First-principles data

BeZn3S3Se (space group R3m, no. 160) was studied in PBEsol, where its theoretical smallest direct gap equals 1.818 eV. Within PBEsol, TaNbPd4 (space group Pmmm) is found to have an intrinsic resistivity at 300 K of 13 μΩ cm. Within r2SCAN+rVV10, AgIr2Cu (space group P4/mmm) (on the lattice of RuIr2Cu) is found to have an electronic density of states near the Fermi level (within about 0.2 eV) of 1.471 states/eV per atom and an average Fermi velocity of 3.164 10⁵ m/s. Within evGW0@r2SCAN, ScGa2Al2N5 (space group R3m, no. 160) is found to have a theoretical band-gap energy of 3.9 eV. ZrPdAg (space group P4/nmm, no. 129) was studied in PBEsol, where its compression modulus equals 133 GPa. Within PBEsol+SOC, Mg2NiAg (space group P4/mmm, no. 123) is found to have an electronic density of states near the Fermi level (within about 0.2 eV) of 0.457 states/eV per atom. Within r²SCAN, Cu2RhAl3 (space group Cmmm, no. 65) is found to have a volume per atom of 13 Å³/atom. Within PBEsol, AlAsTe2 (space group R3m, no. 160) is found to have an electronic density of states near the Fermi level (within about 0.2 eV) of 0.343 states/eV per atom, an average Fermi velocity of 6.909 10⁵ m/s, a Hill-averaged shear modulus G_H of 21.27 GPa, an E_VRH of 54.38 GPa, a c11 of 68.32 GPa and a c12 of 23.13 GPa.